r2SCAN+rVV10 gives a C atom (in CH3; bonded to 3 H, and to 3 W of the surface; one of 2 alike) of reacted HfCp2Me2 (split into C10H10Hf (on W) and 2 × CH3 (on W)) on bare W(110) (coverage 0.88 per nm²) (remark: other products may be lower) a shortest bond length C-H of 1.10 Å, a longest bond length C-H of 1.17 Å, a shortest bond length C-W (to the surface) of 2.24 Å, a longest bond length C-W (to the surface) of 2.46 Å and a height above the adsorbate-free surface's top heavy atom of 1.7 Å.
rev-vdW-DF2 on r2SCAN+rVV10 geometries gives the reaction P=O + NH3 → P(NH2)-OH of one molecule with one P=O bond in Si₂₈B₆P₄O₇₅ model of BPSG with three B and two P for every 14 Si (for the bond with the lowest-lying transition state identified) (remark: barely checked against measurements; the glass is a bond-switching model; probably about 0.2 eV too low, to judge by coupled cluster on molecules) an activation barrier (from the molecule's lowest state beside the bond) of 1.33 eV.
LAK on r2SCAN geometries gives a Zn atom (bonded to 4 O; 2.83 Å from the defect) at interstitial H (charge +1; as a hydroxyl; nearest metals In at 2.5 Å, Zn at 2.6 Å, Zn at 2.8 Å, Ga at 2.9 Å and Zn at 3.2 Å) in InGaZnO₄ (amorphous, low density, 5.53 g/cm³) (remark: such values missed their lab check; a learned potential made the glass) a quadrupole coupling C_Q of ⁶⁷Zn of -20.1 MHz.
r2SCAN gives an O atom (bonded to 1 In, 1 Ga and 2 Zn; 3.44 Å from the defect) at an O vacancy (charge 0; the missing O was bonded to 2 In and 1 Zn; nearest metals In at 1.3 Å, In at 2.2 Å, Zn at 2.8 Å, Ga at 3.2 Å and In at 3.5 Å) in a-InGaZnO (In:Ga:Zn = 3:1:1) (remark: not checked against measurements; a learned potential made the glass; includes a lasting rearrangement of the glass; with the core hole its sign may differ) an initial-state O 1s binding-energy shift (relative to its element's mean in the defect-free film) of 0.73 eV and an initial-state O 1s binding-energy shift (relative to the same atom without the defect) of 0.26 eV.
transition-state theory on r2SCAN+rVV10 gives the reaction Mo(cht)(CO)3 → C10H7MoO3* + H* (by C-H scission; Mo(cht)(CO)3 = tricarbonyl(cycloheptatriene)molybdenum) on pristine Ru(0001) (1.01 nm² slab cell, gas phase at 10 Pa) (remark: this method missed its lab check on sticking probabilities) a log10 of the reaction probability per collision (250 °C) of 0.0.
r2SCAN on HSE06 geometries gives the Al self-interstitial in aluminum nitride (charge 0, spin 1/2, about Cs symmetry, nucleus: N with 4 Al at 1.87 to 1.89 Å, 1.89 Å from the atom with the most spin) (remark: in a test radical the isotropic part was over 25% off the all-electron value) an isotropic ¹⁴N hyperfine coupling a of 26.9 MHz and an axial ¹⁴N hyperfine coupling b (A∥ = a + 2b) of 2.03 MHz.
scalar-relativistic LDA gives an isolated pair of neutral La and W atoms (lowest electronic state found, relative to the separate atoms) (remark: not checked against measurements) an interaction energy (0.9 Å apart) of 484.6 eV and an interaction energy (1 Å apart) of 300.1 eV.
HSE06 on r2SCAN+rVV10 geometries gives an unsupported 8-cation-layer HfO₂ (112) slab cleaved from the tetragonal P42/nmc phase (orientation given for a 3.6 × 3.6 × 5.2 Å bulk cell, each surface with 3 NH in place of 3 O per 36 Å²) (remark: not checked against measurements; sensitive to the arrangement of H; the k-mesh can miss a band edge) an electron affinity (from the bulk band edge, mean of both faces) of -0.13 eV.
r2SCAN ΔSCF on r2SCAN+rVV10 geometries predicts that a C atom (bonded to 3 H and C; one of 2 alike) of intact adsorbed AlMe2(OiPr) on clean C54-TiSi₂(001) slab (coverage 0.64 × 10¹⁴ cm⁻²) (remark: its lab check passed, but had no case like this; the thin slab distorts; the surface is metastable, as it has a lower form; a bond of the surface opens) has a core-level C 1s binding energy (from the Fermi level, calibrated to one measured line) of 285.22 eV.
LC-ωPBE-D3(BJ)/SMD//B3LYP-D4 with no outer waters predicts that the aqueous conversion of [NbO(HPO4)(OH)2(H2O)]⁻ (distorted octahedral, singlet, ligand bound by 2 phosphoryl O, protonated at phosphoryl O) to [NbO(H2PO4)(OH)3(H2O)]⁻ (octahedral, singlet, ligand bound by 1 phosphoryl O, protonated at phosphoryl O ×2) (balanced by liquid water; ligand, in any protonation state: phosphate) (remark: not checked against measurements) has a standard Gibbs energy change at 25 °C of 21.3 kJ/mol.
rev-vdW-DF2 gives CH on S's site in free-standing monolayer 2H-WS2 (remark: a carrier spreads over the cell; not checked against measurements) a formation energy when neutral (from graphite, H2 gas and α-S) of 2.48 eV.
r2SCAN predicts that an O atom (bonded to 2 In, 1 Ga and 1 Zn; 3.02 Å from the defect) at an O vacancy (charge 0; the missing O was bonded to 1 In, 2 Ga and 1 Zn; nearest metals Ga at 1.5 Å, In at 1.9 Å, Zn at 2.0 Å, Ga at 2.4 Å and In at 3.2 Å) in a-InGaZnO (In:Ga:Zn = 2:1:3) (remark: not checked against measurements; a learned potential made the glass; with the core hole its sign may differ) has an initial-state O 1s binding-energy shift (relative to its element's mean in the defect-free film) of 0.32 eV and an initial-state O 1s binding-energy shift (relative to the same atom without the defect) of 0.07 eV.
r2SCAN predicts that an O atom (bonded to 1 In and 3 Zn; 3.77 Å from the defect) at interstitial H (charge +1; as a hydroxyl; nearest metals Zn at 2.4 Å, Zn at 2.5 Å, In at 2.8 Å, Ga at 3.0 Å and In at 3.1 Å) in a-InGaZnO (In:Ga:Zn = 2:1:2) (remark: not checked against measurements; a learned potential made the glass; without the cell's charged background, about 0.2 eV higher per unit of positive charge; with the core hole its sign may differ) has an initial-state O 1s binding-energy shift (relative to its element's mean in the defect-free film) of -0.05 eV and an initial-state O 1s binding-energy shift (relative to the same atom without the defect) of 0.08 eV.
r2SCAN+rVV10 predicts that wurtzite-type GaN substituted with calcium on 12.5% of the cation sites and compensating nitrogen vacancies on 4.17% of the nitrogen sites (no applied stress, one SQS realization with cell contents Ga₄₂Ca₆N₄₆) has an effective coordination number of Ga of 3.9, a mean bond length of Ga of 1.949 Å, an effective coordination number of Ca of 3.3, a mean bond length of Ca of 2.270 Å, an effective coordination number of N of 3.8 and a mean bond length of N of 1.961 Å.
scalar-relativistic r2SCAN gives an isolated system of one neutral sodium atom and one neutral molybdenum atom (state: lowest found, ratio: interaction energy / unscreened nuclear repulsion energy) (remark: not checked against measurements) a screening function (0.5 Å apart) of 0.0703, a screening function (0.6 Å apart) of 0.0465, a screening function (0.7 Å apart) of 0.0316, a screening function (0.8 Å apart) of 0.0227, a screening function (0.9 Å apart) of 0.0169 and a screening function (1 Å apart) of 0.0128.
rev-vdW-DF2 gives Ta(NMe2)5 adsorbed on bare cubic TaN(100), distorted (associative (non-dissociative) adsorption at 0.65 nm⁻²) (remark: the same calculation in r2SCAN+rVV10 missed its lab check; partly dissociated, with a bond stretched by over 18%; the thin slab distorts; the surface is metastable, as it has a lower form) an adsorption energy (negative if bound) of -2.19 eV.
DD-r2SCAN gives interstitial F in monoclinic zirconia (total spin moment of 2 μB in the +1 charge state and 1 μB in the 0 charge state, with a metastable structure in the 0 charge state) (remark: the same atoms are lower as another defect; such values missed their lab check) an effective phonon energy (charge +1, along the +1/0 configuration coordinate) of 33 meV, a relaxation energy (charge 0, from the geometry of charge +1) of 1.61 eV, a Huang Rhys factor (charge 0, from the geometry of charge +1) of 41, an effective phonon energy (charge 0, along the +1/0 configuration coordinate) of 36 meV and an emission width at 0 K (electron capture at charge +1) of 0.61 eV.
r2SCAN gives an O atom (bonded to 3 In and 1 Zn; to 3 In and 2 Zn without the defect; 2.49 Å from the defect) at interstitial H (charge -1; as H on metal; nearest metals Zn at 1.7 Å, Zn at 1.9 Å, In at 2.5 Å, Zn at 2.6 Å and Zn at 2.7 Å) in In-Zn-O in the amorphous phase (In:Zn at. ratio 1:5) (remark: such values missed their lab check; a learned potential made the glass; usually not the lowest form at this charge) a quadrupole coupling C_Q of ¹⁷O of -1.89 MHz and a field-gradient asymmetry η of 0.86.
B2GP-PLYP-D3(BJ)//ωB97X-D3(BJ) predicts that the gas-phase dissociative electron attachment e⁻ + CuHCl → CuH + Cl⁻ (remark: not checked against measurements) has a thermochemical threshold energy at 0 K of -1.62 eV.
r2SCAN-D4//ωB97X-D3(BJ) gives the gas-phase dissociation Ru(chd)(CO)2 → Ru(chd)(CO) + CO (chd: 1,3-cyclohexadiene) (remark: not checked against measurements) a bond dissociation energy at 0 K of 2.17 eV.
rev-vdW-DF2//r2SCAN+rVV10 gives SiH₃(NiPr₂) adsorbed on CH₃-terminated Si(111), with one CH₃ on each top Si atom (associative (non-dissociative) adsorption at 0.87 nm⁻²) (remark: not checked against measurements) an adsorption energy (negative if bound) of -0.39 eV.
LC-ωPBE-D3(BJ)/SMD//B3LYP-D4 predicts that the breaking of the boron–oxygen bond of BF₂–OSi(OH)₃, a molecular model of borosilicate glass, by HF together with the H₃O⁺ ion in water (associative route in 1 M pre-associated etchant with 3 extra explicit solvent waters) (remark: this method missed its lab check; rough, as its top isn't a saddle) has a Gibbs energy barrier at 25 °C (largest rise from the reactants or any minimum reached first) of 65.1 kJ/mol and a log10 of the Eyring rate per bond in s⁻¹ (25 °C, 1 mol/L of preassociated etchant) of 1.4.
LDA gives an anatase cell of 8 TiO₂ units with 4 of its titanium atoms replaced by tin (one SQS realization, zero-stress geometry, s.g. P2221, axes in the parent anatase setting with a ≤ b, fixed-cell monodomain response at 0 K) (remark: the same calculation in r2SCAN+rVV10 missed its lab check) a mean static permittivity of 35.0, a static permittivity along a of 45.6, a static permittivity along b of 45.6 and a static permittivity along c of 13.9.
DD-r2SCAN gives the C self-interstitial in 4H-silicon carbide (spin state with total moment 0 μB for defect charge +2 and 1 μB for defect charge +1) (remark: such values missed their lab check) a vertical emission energy if radiative (electron capture at charge +2) of 1.91 eV, a vertical photoionization energy (electron release from charge +1) of 2.97 eV, a vertical emission energy if radiative (hole capture at charge +1) of 0.53 eV and a vertical photoionization energy (hole release from charge +2) of 1.59 eV.